crystal & space group & case & functional & remark & substitution energy [eV] \\
\hline
intermetallic MgY$_2$ & No. 123 & La substitutional on Y (13-fold site), 1 in 16 & WC & doubtful: it includes the strain energy of another functional's geometry & -0.02 \\
Sc$_2$TeSe & No. 160 & S substitutional on Te, 1 in 7 & DFT-PBEsol & - & -0.87 \\
TaW$_3$S$_5$Se$_3$ & No. 156 & Nb substitutional on W (site 1 of 3), 1 in 9 & DFT (r2SCAN) & doubtful: it includes the strain energy of another functional's geometry & -1.19 \\
α-Li$_2$O & - & Ag substitutional on Li, 1 in 32 & DFT-PBEsol & - & 3.99 \\
Sc$_2$Ru$_{12}$P$_7$ (scandium ruthenium phosphide) & No. 174 & S substitutional on P (7-fold site), 1 in 14 & hybrid DFT (HSE06) & - & 0.96 \\
MnNi$_3$S$_4$ (manganese nickel sulfide) & No. 215 & Se substitutional on S, 1 in 16 & DFT (r2SCAN) & - & 0.39 \\
pyrite-type PbO$_2$ & No. 205 & Nb substitutional on Pb, 1 in 16 & DFT-PBEsol & - & -6.76 \\
ε-TaN & No. 189 & Ag substitutional on Ta (3-fold site), 1 in 18 & PET-OMAD-S (machine-learned potential) & - & 4.06 \\
WSTe & No. 216 & As substitutional on S, 1 in 16 & vdW-DF2 & doubtful: it includes the strain energy of another functional's geometry & 1.22 \\
Ta$_4$C$_2$SbAs & No. 187 & Al substitutional on As, 1 in 4 & r2SCAN+D3(BJ)-ATM+SOC & - & 1.60 \\
Ti3C2Si & P63/mmc & Pt substituting for Ti (3-fold site), 1 in 24 & hybrid DFT (HSE06) & - & 3.14 \\
Ga7AlP2As6 & R3m & Si substituting for Ga (site 6 of 7), 1 in 21 & hybrid DFT (HSE06) & doubtful: it includes the strain energy of another functional's geometry & 1.89 \\
MgHgSi$_2$P$_4$ & No. 82 & Cd substitutional on Hg, 1 in 5 & PET-MAD-S 1.6 (machine-learned potential) & - & -0.65 \\
MgHgTe2 & I-42d & Cl substituting for Te, 1 in 20 & vdW-DF3-opt1 & doubtful: it includes the strain energy of another functional's geometry & -0.78 \\
CsCl-type CoSi & - & Zn substitutional on Si, 1 in 16 & r2SCAN+rVV10 & doubtful & -0.62 \\
RhGaSe3 & - & Zn substituting for Ga in a sheet, 1 in 4 & vdW-DF2 & doubtful: it includes the strain energy of another functional's geometry & 0.41 \\